First-principles data

[HSE06 ΔSCF] HfO2 on GaN(0001), Hf atom (bonded to 8 O at 2.09 to 2.74 Å; 3.0 Å into the amorphous HfO2 from the interface at the N face (000-1) of GaN) in a stack (remark: atoms' shifts narrowly missed their lab check; one small model of the interface; the frozen core made Hf's shifts 21% too large in test molecules): ΔE_B(Hf 4f) referenced to the average line position inside the a-HfO2 layer = 0.66 eV
[CCSD(T)//ωB97X-D3(BJ)] polar dissociation of an isolated SO2H2 molecule by electron impact to isomerized HSO2⁺ and H⁻ (remark: not checked against measurements): thermochemical reaction threshold ΔE(0 K) = 10.14 eV
[PBEsol + a Boltzmann size-effect model] LaPd2Si2 (I4/mmm), no grain boundaries, completely diffuse surface scattering, orientation average (remark: not checked against measurements; its bulk resistivity comes from a calculation that missed its lab check): square-wire resistivity at 295 K and 5 nm linewidth = 48.4 μΩ-cm, square-wire resistivity at 295 K and 10 nm linewidth = 34.9 μΩ-cm, square-wire resistivity at 295 K and 20 nm linewidth = 28.0 μΩ-cm, square-wire resistivity at 295 K and 50 nm linewidth = 23.9 μΩ-cm
[PBEsol (partly with r2SCAN force constants) + T-matrix and Boltzmann transport] wurtzite GaN (P63mc), interstitial Mg, charge +2, no free-carrier scattering, 1e20 defects/cm³, averaged over directions (remark: the same calculation in r2SCAN missed its lab check on dopants that give free carriers; the defect's scattering is probably a little low): phonon thermal conductivity degradation (T = 300 K) = 49 %, additional thermal resistivity at 300 K = 4.2 m K/kW
[DD-r2SCAN] bixbyite In2O3, In monovacancy (VIn), 6-coordinate In site, mean In–O bond length 2.19 Å, spin-only moments 0 μB (charge -1) and 1 μB (charge -2), charge -1 in a higher-lying local minimum (remark: one charge is never the lowest (negative U); a lower electronic state was found; such values missed their lab check): E_rel (q = -1, from the q = -2 geometry) = 0.51 eV, Huang–Rhys factor on the q = -1 potential energy surface, starting from the q = -2 structure = 16, effective phonon frequency ħΩ for charge state -1 in the -1/-2 configuration coordinate diagram = 22 meV, E_rel (q = -2, from the q = -1 geometry) = 0.73 eV, Huang–Rhys factor on the q = -2 potential energy surface, starting from the q = -1 structure = 20, effective phonon frequency ħΩ for charge state -2 in the -1/-2 configuration coordinate diagram = 30 meV
[ωB97M-V//ωB97X-D3(BJ)] gas-phase EI fragmentation pathway AlF(OH)2 + e⁻ → Al(OH)2 + F⁺ + 2e⁻ (remark: not checked against measurements): thermochemical reaction threshold ΔE(0 K) = 24.21 eV
[ωB97X-D3(BJ)] gaseous FeS2⁺, quartet, rearranged, cation of: iron disulfide: harmonic vibrational frequency of mode 1 of 3 (ascending order) = 287 cm^-1, harmonic vibrational frequency of mode 2 of 3 (ascending order) = 353 cm^-1, harmonic vibrational frequency of mode 3 of 3 (ascending order) = 644 cm^-1
[harmonic transition-state theory on optB88-vdW//rev-vdW-DF2] c-[CCH(O)CHCHCHCH]* + O* → c-[CCCH(O)CHCHCH]* + OH* on Rh(211) (remark: the same calculation in rev-vdW-DF2 missed its lab check on barriers): 200 °C forward rate constant per site at unit coverages, log10(k/s⁻¹) = 2.5, 300 °C forward rate constant per site at unit coverages, log10(k/s⁻¹) = 4.4, 400 °C forward rate constant per site at unit coverages, log10(k/s⁻¹) = 5.8, log10 of the reverse reaction rate per site in s⁻¹ at unit coverages and 300 °C = 2.5
[detailed balance with unit sticking on rev-vdW-DF2] cyclo[C(CH2)CHCHCHCH] surface species on iridium (211) (remark: this method missed its lab check on binding energies): log10(k_d/s⁻¹) for desorption at 200 °C = -23.7, log10(k_d/s⁻¹) for desorption at 300 °C = -16.3, log10(k_d/s⁻¹) for desorption at 400 °C = -11.1
[PBEsol] perovskite modification of LaScO3, +3% biaxially strained (001) film, P21/m structure, pseudo-cubic axes a ≤ b, single-domain fixed-strain response at 0 K (remark: not checked against measurements): out-of-plane dielectric constant between fields of ±1 MV/cm = 29.2, out-of-plane induced polarization at 1 MV/cm = 2.50 μC cm⁻², dielectric energy storage density under a field of 1 MV/cm perpendicular to the film = 1.25 J/cm³
[rev-vdW-DF2] Mo_3/GaAs(110) (clean surface), lowest-energy configuration found, surface reaction allowed (remark: the same calculation in r2SCAN+rVV10 missed its lab check; it reacts with the surface, and a lower structure may well be missing): binding energy per atom relative to isolated adatoms (positive = bound) = 1.47 eV, energy per metal atom referenced to the bulk phase of the metal = 1.86 eV, average binding energy per atom of the supported cluster, free-atom reference (positive = bound) = 4.90 eV
[r2SCAN+rVV10] atomic Cl adsorbed on bare Cu2O(111), coverage 0.81 per nm² (remark: a self-trapped state could be lower; the gap nearly closes, so it's sensitive to the cell and method; distant slab atoms move, so it may depend on the cell's size; the surface is metastable, as it has a lower form): substrate deformation energy E_def,sub = 0.33 eV, interaction energy between the deformed adsorbate and the deformed surface = -3.84 eV, nonlocal correlation contribution to the adsorption energy (dispersion) = -0.13 eV, ΔZPE_ads = 0.03 eV, highest harmonic wavenumber of the adsorbate = 421 cm^-1
[r2SCAN on PBEsol geometries] VSi2 (P6_222), atomic site-swapping disorder, S_LRO = 0.76, versus 1 for the ordered crystal and 0 for random site occupancy: electronic density of states at the Fermi energy, N(E_F) = 0.46 states/(eV atom), ΔE per atom with respect to the ideal crystal = 0.222 eV atom⁻¹
[HISS] m-HfO2, Hf interstitial (Hf_i), M_tot = 1 μ_B at q = +1, M_tot = 0 μ_B at q = 0, metastable state at q = 0 (remark: such barriers missed their lab check, and real ones can be far lower): classical barrier for electron capture at charge state +1 (configuration-coordinate diagram) = 0.02 eV, ΔE_b for e⁻ capture (Marcus), initial charge state +1 = 0.00 eV
[r2SCAN+rVV10 on rev-vdW-DF2 geometries] one Na atom on free-standing monolayer 1H-NbS2 with two S vacancies, one in each face and as close as they can be (remark: this method missed its lab check; noisy, as this method makes the sheet falsely magnetic): transition-state energy for penetration relative to the free atom = 0.12 eV, transition-state energy for passing through the sheet, relative to an adatom on the pristine sheet = 3.35 eV
[ωB97M-V//r2SCAN+rVV10] OH-terminated amorphous TiO2 (4.1 OH nm⁻²), reaction O-H* + HfCpCl3 → O-Hf(C5H5)Cl2* + HCl (HfCpCl3 = trichloro(cyclopentadienyl)hafnium), 1.46 nm² of surface per supercell (remark: not checked against measurements; one patch of a glass that a learned potential made): ΔE_rxn (separated reactants → adsorbed products) = -1.41 eV, energy of the separated products relative to the separated reactants = -0.85 eV, by-product desorption energy = 0.56 eV
[rev-vdW-DF2//r2SCAN+rVV10] β-ZrF4(-111), reaction Zr* + 4 F* + HI(g) → Zr vacancy + ZrF3I(g) + HF(g) at a top Zr atom (originally bonded to 6 F), 1.80 nm² cell (remark: r2SCAN+rVV10 missed its lab check on which materials etch): overall reaction energy, normalized per atom removed = 2.39 eV
[r2SCAN+rVV10] β-Si3N4(0001) with a mixed termination of 6.0 NH2 nm⁻² and 6.0 NH nm⁻², etch step (*N)2GeF2 + HF(g) + H2O(g) → (*N)GeF3···*NH + H2O(g) (HF adding across the Ge-N back bond, with H2O as the proton's relay; once the site has reacted with 1 HF; Ge in place of the reacting Si atom; the site also has a dative bond to *NH2), simulation box with 1.50 nm² in-plane area: Ge-F distance at the transition state (a bond that the reaction forms) = 2.70 Å, O-H distance at the transition state (a bond that the reaction forms) = 1.24 Å, N-H distance at the transition state (a bond that the reaction forms) = 1.22 Å, scissile F–H bond length in the transition structure = 1.10 Å, scissile O–H bond length in the transition structure = 1.34 Å, lower limit of the transition-state imaginary vibrational frequency = 741 cm^-1
[scalar-relativistic CCSD(T)] isolated neutral Pd–Hf atom pair, lowest electronic state found, relative to the separated-atom limit (remark: not checked against measurements; lacks spin-orbit coupling, which matters here): V(r = 1.1 Å) = 135.8 eV, V(r = 1.3 Å) = 50.67 eV, V(r = 1.4 Å) = 30.23 eV, V(r = 1.5 Å) = 17.23 eV, V(r = 1.6 Å) = 9.134 eV, V(r = 1.8 Å) = 0.978 eV
[r2SCAN-D4//ωB97X-D3(BJ)] gas-phase dissociative electron attachment e⁻ + Li(MeCp) → Li + MeCp⁻ (remark: not checked against measurements): thermochemical reaction threshold ΔE(0 K) = 1.78 eV
[r2SCAN + Landauer transport] the Σ11 (332)[1-10] symmetric tilt grain boundary in CsCl-type RuAl (remark: this method missed its lab check on pure metals' clean boundaries): specific resistance = 1.30 fΩ m², average electron reflection coefficient = 64.3 %, Landauer conductance per unit area = 0.4933 ×10¹⁵ S/m²
[r2SCAN+rVV10] rutile TiO2 supercell (8 formula units) with 1 Ge substituting for Ti, (110) layer lattice-matched to RuO2 by in-plane strain, Cm symmetry, axes labeled as in ideal rutile with a no longer than b (remark: this method missed its lab check; for one orientation of the dopants; the cell is polar, so this may be a frozen ferroelectric's response; r2SCAN+rVV10 missed a lab check of how strain shifts anatase's soft mode; undoped rutile TiO2 comes out much too soft): soft-mode wavenumber along a = 39 cm^-1, b-axis soft-mode frequency = 39 cm^-1, soft-mode frequency ω_s in the c direction = 85 cm^-1, soft-mode dielectric strength normalised to the sum over all polar phonons (E ∥ a) = 0.12, b-axis soft-mode contribution normalized to the b-axis ionic dielectric constant = 0.12, relative contribution of the soft mode to the lattice dielectric constant along c = 0.26
[ωB97M-V/SMD//B3LYP-D4] aqueous Si–Ge cleavage intermediate of SiH(GeH3)(SiH3)-GeH3 (cluster model for SiGe) with OH⁻ as the attacking species, 3 further explicit waters, etchant at 1 mol/L, direct path with no adduct; at this point: with the bond broken and a new group on the center: intrinsic atomic orbital partial charge on the central silicon atom = 0.69 e, IAO charge on the leaving Ge = -0.37 e, new-bond Si–O Wiberg index = 0.73
[r²SCAN] amorphous In-Zn oxide (In:Zn = 1:2), In atom (bonded to 5 O at 2.04 to 2.26 Å), defect-free, quenched sample 1 (remark: such values missed their lab check, which had only other elements; a learned potential made the glass): ¹¹⁵In C_Q = -237 MHz, EFG tensor asymmetry = 0.70